Computed values

(001) platinum surface, film 9.9 angstroms in thickness
functional: DFT-PBEsol
electron work function: 5.75 eV
expt.: Pt (Fm-3m): work function = 5.32 eV (Richardson plot, thermionic emission)